Computed values

formula, space group, system, theory, remark, result
rutile GeO2, P42/mnm, "Au on Ge's site, net spin 0 μB at charge +1 and 1 μB at charge 0, in a metastable form at charge 0", r2SCAN, "the carrier changes its orbital on the way; such barriers missed their lab check, and real ones can be far lower", Marcus capture barrier (electron capture at charge +1) 0.02 eV; classical capture barrier from the configuration-coordinate curves (hole capture at charge 0) 0.02 eV; Marcus capture barrier (hole capture at charge 0) 0.02 eV
baddeleyite-type hafnium oxide, -, "silicon–tungsten defect pair (SiHf–WHf), total magnetization (μB): 1 for q = +1, 2 for q = 0, metastable minimum for q = +1", HSE06, "the carrier changes its orbital on the way; the host also self-traps holes; such barriers missed their lab check, and real ones can be far lower", Marcus capture barrier (hole capture at charge 0) 1.61 eV
zinc selenide, -, "zinc-site vacancy (VZn), total magnetization (μB): 0 for q = 0, 1 for q = -1, metastable minimum for q = -1", HISS, "one vibration describes it poorly; from an extrapolated curve; such barriers missed their lab check, and real ones can be far lower", Marcus capture barrier (electron capture at charge 0) 0.01 eV; classical capture barrier from the configuration-coordinate curves (hole capture at charge -1) 0.39 eV; Marcus capture barrier (hole capture at charge -1) 0.13 eV
4H-silicon carbide, -, "magnesium–vacancy defect pair (MgSi–VSi), Si_k–Si_k site pair, M(q = 0) = 0 μ_B, M(q = -1) = 1 μ_B, with the q = -1 state metastable", DD-r²SCAN, "the same atoms are lower as another defect; the spin is unsure; may be a broken-symmetry spin state; such barriers missed their lab check, and real ones can be far lower", Marcus capture barrier (hole capture at charge -1) 1.23 eV
β-silicon nitride, P63/m, "magnesium–silicon defect pair (MgSi–SiN), at the N site with 3 Si neighbors (average distance 1.74 Å), spin moment 0 μB in the +3 charge state and 1 μB in the +2 charge state", HISS, "it has rearranged away from the named sites; one vibration describes it poorly; such barriers missed their lab check, and real ones can be far lower", Marcus capture barrier (electron capture at charge +3) 1.40 eV; classical capture barrier from the configuration-coordinate curves (hole capture at charge +2) 1.93 eV; Marcus capture barrier (hole capture at charge +2) 0.69 eV
beta-Ga2O3, C2/m, "C on O's site next to interstitial H, on the O site with 3 Ga neighbours at a mean 1.91 Å, net spin 0 μB at charge +3 and 1 μB at charge +2, in a metastable form at charge +3", HISS, "it has rearranged away from the named sites; one charge is never the lowest (negative U); such barriers missed their lab check, and real ones can be far lower", Marcus capture barrier (electron capture at charge +3) 0.20 eV
anatase titanium dioxide, -, "scandium substituting for titanium (ScTi), μ_tot(q = +1) = 0 μB, μ_tot(q = 0) = 1 μB", HISS, "the same atoms are lower as another defect; the spin is unsure; may be a broken-symmetry spin state; the carrier changes its orbital on the way; the host also self-traps holes; such barriers missed their lab check, and real ones can be far lower", Marcus capture barrier (hole capture at charge 0) 0.02 eV
α-quartz SiO2, P3221, "S on O's site next to interstitial H, net spin 1 μB at charge +2 and 0 μB at charge +1, in a metastable form at charge +1", r2SCAN, "the same atoms are lower as another defect; the pair isn't bound at some charges; one charge would lose its carrier to a band; from an extrapolated curve; such barriers missed their lab check, and real ones can be far lower", Marcus capture barrier (hole capture at charge +1) 0.54 eV
silicon, -, "aluminum–nickel defect pair (Al_Si–Ni_i), μ_tot(q = 0) = 1 μB, μ_tot(q = -1) = 0 μB", DD-r²SCAN, "other motions may carry the capture; such barriers missed their lab check, and real ones can be far lower", Marcus capture barrier (electron capture at charge 0) 0.40 eV
gallium nitride, -, "indium–vacancy defect pair (InGa–VGa), total magnetization (μB): 2 for q = -1, 1 for q = -2, metastable minimum for q = -2", HSE06, "the carrier changes its orbital on the way; such barriers missed their lab check, and real ones can be far lower", Marcus capture barrier (electron capture at charge -1) 0.29 eV; Marcus capture barrier (hole capture at charge -2) 0.79 eV
monoclinic zirconia, -, "nickel substituting for zirconium (NiZr), μ_tot(q = -1) = 1 μB, μ_tot(q = -2) = 2 μB", DD-r²SCAN, "the host also self-traps holes; such barriers missed their lab check, and real ones can be far lower", Marcus capture barrier (hole capture at charge -2) 0.04 eV
germanium, -, "substitutional palladium (PdGe), μ_tot(q = 0) = 0 μB, μ_tot(q = -1) = 1 μB", r2SCAN, "the spin is unsure; other motions may carry the capture; the carrier changes its orbital on the way; such barriers missed their lab check, and real ones can be far lower", Marcus capture barrier (hole capture at charge -1) 0.55 eV
bixbyite indium oxide, Ia-3, "gallium–vacancy defect pair (GaIn–VIn), on In bonded to 6 O at 2.19 Å on average and In bonded to 6 O at 2.19 Å on average, magnetization 3 μB per cell at charge +2 and 2 μB per cell at charge +1", HISS, "the same atoms are lower as another defect; such barriers missed their lab check, and real ones can be far lower", Marcus capture barrier (electron capture at charge +2) 0.30 eV
zinc-blende GaAs, F-43m, "vacancy of As next to interstitial H, net spin 0 μB at charge 0 and 1 μB at charge -1, in a metastable form at charge 0 and -1", DD-r²SCAN, "one charge is never the lowest (negative U); from an extrapolated curve; such barriers missed their lab check, and real ones can be far lower", Marcus capture barrier (electron capture at charge 0) 0.03 eV
α-Al2O3, R-3c, "Te on O's site, net spin 1 μB at charge +3 and 0 μB at charge +2, in a metastable form at charge +2", r2SCAN, "one charge is never the lowest (negative U); such barriers missed their lab check, and real ones can be far lower", Marcus capture barrier (electron capture at charge +3) 1.41 eV; classical capture barrier from the configuration-coordinate curves (hole capture at charge +2) 0.38 eV; Marcus capture barrier (hole capture at charge +2) 0.31 eV
magnesium oxide, -, "iron substituting for magnesium (FeMg), μ_tot(q = +1) = 5 μB, μ_tot(q = 0) = 4 μB", DD-r²SCAN, "the carrier changes its orbital on the way; such barriers missed their lab check, and real ones can be far lower", Marcus capture barrier (electron capture at charge +1) 1.87 eV; classical capture barrier from the configuration-coordinate curves (hole capture at charge 0) 1.68 eV; Marcus capture barrier (hole capture at charge 0) 1.48 eV
aluminum nitride, -, "arsenic substituting for aluminum (AsAl), μ_tot(q = 0) = 0 μB, μ_tot(q = -1) = 1 μB", r2SCAN, "one charge is never the lowest (negative U); the carrier changes its orbital on the way; such barriers missed their lab check, and real ones can be far lower", Marcus capture barrier (electron capture at charge 0) 0.05 eV; Marcus capture barrier (hole capture at charge -1) 1.06 eV